DFT results

Compound, Space group, Method, Heat of formation [eV per atom]
CuY₂O₄, I4/mmm, r2SCAN+U, -3.02
Pt₂BaSi₄, I4/mmm, r²SCAN, -0.64
Cs2CeTe3O12, R-3m, r²SCAN, -1.74
Ir2ZnSn, I4/mmm, r²SCAN, -0.18
Ag₅Se₂F₂, C2/m, r²SCAN, -0.60
CsMg4SbP2, P4/mmm, r2SCAN+rVV10, -0.71
AlAu₆Ba, P4/mmm, r²SCAN, -0.41
SrNi2Bi2, P21/m, r²SCAN, -0.31
IrY₆Se₅, C2/m, r²SCAN, -1.89
Li3PtO4, P2/c, r²SCAN, -1.50
La2SnN, Cccm, r2SCAN+rVV10, -1.13
TlNpVBr6, P-31c, r2SCAN+U+rVV10, -1.42